Formula, Symmetry, Case, Method, Remark, Result
wurtzite AlN, No. 186, "complex formed by a Ge-on-Al substitution and a Zr-on-Al substitution, global-minimum configuration found for each charge state", DFT-HSE06, not checked against measurements, "(0/−) level relative to the valence band maximum 4.46 eV; pressure dependence of the (0/-1) level above E_V, d(E_T − E_V)/dP 7 meV/GPa; pressure coefficient of E_C − ε(0/-1) 36 meV/GPa"
"Y/P co-substituted Pca2₁ Hf0.5Zr0.5O2 (Y on 6.25% of cation sites, P on 6.25% of cation sites)", -, "stress-free, one Hf14Zr14Y2P2O64 SQS, most favourable unconstrained ferroelectric reversal path identified in a cell of 32 f.u.", r2SCAN+rVV10, -, transition-state volume per cation 33.97 Å^3; computed VBM–CBM gap (at the transition state) 4.29 eV
A-type La2O3, -, "complex formed by a N-on-O substitution and a Zr-on-La substitution, charge +3, spin 1/2, on the O site with 4 La at a mean 2.39 Å, about C1 symmetry, nucleus: La with 6 O at 2.33 to 2.74 Å and 1 N at 2.57 Å, 2.57 Å from the atom with the most spin", DFT-HSE06, the isotropic part lacks core polarization, lanthanum-139 principal hyperfine constant closest to zero -6.56 MHz; principal ¹³⁹La hyperfine coupling of second-largest magnitude -10.6 MHz; largest-magnitude principal value of the HFC tensor A(¹³⁹La) -11.8 MHz
Al(CH3)2Cl* → Al(CH3)Cl* + CH3* on Al3Ta(110) with Al termination and a N(CH3)2 precoverage of 3.6 per nm², -, A = 1.4 nm², r2SCAN+rVV10//rev-vdW-DF2, "the same calculation in rev-vdW-DF2 missed its lab check on clean surfaces' barriers; the layer rearranges into a higher form than its reference, and a lower one may exist", "intrinsic activation energy of the surface step, from the adsorbed reactant 0.70 eV; E_TS − E(gas-phase reactant) -0.26 eV"
pristine GaP(110) surface, -, "etch step CH3Cl(g) → CH3 (on 1 P) + Cl (on 1 Ga) (CH3Cl breaking its C-Cl bond), cell area 1.25 nm²", r2SCAN+rVV10, not checked against measurements, adsorption energy before reaction (negative if bound) -0.59 eV; reaction energy ΔE_r from the isolated reactants to the product -1.85 eV
one Sr atom on free-standing monolayer 1H-MoS2 with O substituting both S atoms of one column, -, -, HSE06+rVV10 on r2SCAN+rVV10 geometries, the same calculation in r2SCAN+rVV10 missed its lab check; may not be converged, "−ΔE_ads at the most stable site, relative to the free atom 2.57 eV; transition-state energy relative to the isolated atom, for passage through the sheet 4.10 eV; energy relative to an adatom on the pristine sheet at its deepest site -0.99 eV; saddle-point energy for permeation through the sheet, relative to an adatom on the pristine sheet 5.68 eV"
"nitrogen dangling bond with three Ga neighbours plus an added F atom, near the interface of SiO2 grown on the polar faces of GaN", -, 1.1 Å into the GaN from its (000-1) nitrogen-face interface with SiO2 (interface 2), DFT-HSE06, "one site in one model; the site was built around H, so may be tight; a lower structure may be missing; not checked against measurements", "final-minus-initial energy of the passivation reaction, exchanging atoms with molecular F2, at E_F = E_v + E_g/2 of GaN -1.18 eV; defect passivation reaction energy from HF evolving 1/2 H2, exothermic negative, E_F at midgap of GaN 1.73 eV"
"hydroxylated α-cristobalite SiO2(101) (single silanols, 4.9 OH/nm²)", -, "reaction O-Ti(OtBu)3* + H2O → O-Ti(OH)(OtBu)2* + tBuOH (co-reactant's ligand exchange; following O-H* + Ti(OtBu)4 → O-Ti(OtBu)3* + tBuOH; the grafted Ti is bonded to one O of the surface), simulation cell of area 1.63 nm²", r2SCAN+rVV10, -, "energy of the slab's highest occupied state with respect to vacuum after reaction and desorption of any gaseous byproduct -6.86 eV; post-reaction slab LUMO (vs. vacuum, any volatile product removed) -2.30 eV; change in outward dipole moment per cell from the pre-reaction to the post-reaction surface (any gaseous product removed) -0.14 e Å"
Ga2O3 (amorphous), -, "O atom (bonded to 3 Ga; 2.84 Å from the defect) at interstitial H (charge -1; as a hydroxyl; nearest metals Ga at 2.4 Å, Ga at 2.5 Å, Ga at 2.7 Å, Ga at 2.9 Å and Ga at 3.2 Å)", LAK on r2SCAN geometries, such values missed their lab check; a learned potential made the glass; metals trap two of the electrons; includes a lasting rearrangement of the glass, ¹⁷O QCC (C_Q) 6.30 MHz
"NH2/H-terminated Si(100)-(2×1) (one of each per dimer, all NH2 on the same side of the dimer row)", -, "band of the antisymmetric C-H stretch of CH3 bonded to N (the lower in wavenumber of 2 such; 3 modes per cell) at the reacting site after the step N-H* + Hf(NEtMe)4 → N-Hf(NEtMe)3* + HNEtMe, simulation cell of 1.2 nm²", rev-vdW-DF2, not checked against measurements; the product may have lower forms, infrared intensity per cell for polarization perpendicular to the surface 39 km/mol
reaction MoH2Cp2* + O* → MoH2(Cp)* + cyclo[CH(O)CHCHCHCH]* on Mo(111), -, -, r2SCAN+rVV10//rev-vdW-DF2, "this method puts whole depositions too far uphill; an adsorbate's ring lies on the surface, and has nearly left its metal", ΔE of reaction with adsorbates at infinite separation 0.94 eV
MoC, No. 187, "Pd diffusion by exchange with a vacancy, Mo-site substitutional–vacancy pair, vacancy also on the Mo site", PBEsol on r2SCAN geometries, not checked against measurements, solute–vacancy binding enthalpy at 0 K (positive when the pair is bound) 0.71 eV